Simulation summary

Task: estimate the r²SCAN result for Cu substituting for Si at the coincidence interface of tetragonal MoSi2(110) with O-terminated α-quartz SiO2(0001) (substituting on the most open Si site, one solute atom per 1.59 nm², matched at 9:7 surface cells, rotated by 19°, SiO2 strained by 4.4% and 4%) (remark: not checked against measurements; an idealized interface, with no sites tried inside the SiO2; the partner has distorted).
Answer: segregation energy from substitutional solution in the MoSi₂ bulk (negative when the solute is bound) 0.05 eV

Q: What does r²SCAN give for B-for-Si substitution at the commensurate tetragonal MoSi₂(110)/β-Si₃N₄(0001) interface (substitutional solute on the Si sublattice at 1.3 Å from the interfacial plane, 0.53 nm² per solute, 3:1 supercell matching, rotation 29.9°, in-plane strain in Si₃N₄ of 3.1% and 2.8%) (remark: not checked against measurements; an idealized interface, with no sites tried inside the Si3N4; the solute relaxes over 1 Å off that site)?
A: The segregation energy from substitutional solution in the MoSi₂ bulk (negative when the solute is bound) is -0.27 eV.

Task: estimate the PBEsol result for Cu substituting for Mo at the coincidence interface of tetragonal MoSi2(110) with N-terminated TiN(111) (one solute atom per 0.71 nm², matched at 4:9 surface cells, rotated by 0.1°, TiN strained by 0.9% and 0.6%) (remark: not checked against measurements; an idealized interface, with no sites tried inside the TiN; the solute relaxes over 1 Å off that site).
Answer: lowest segregation energy, referenced to a substitutional site in bulk MoSi₂ (negative values favour segregation) -2.28 eV

Q: What does r²SCAN give for S-for-Si substitution at the (114)[1-10] symmetric tilt grain boundary in MoSi₂ with the C11b structure (Si substitutional site, 0.7 Å off the boundary plane, 1 solute/0.81 nm²) (remark: not checked against measurements)?
A: The segregation energy from substitutional solution in the MoSi₂ bulk (negative when the solute is bound) is -0.54 eV.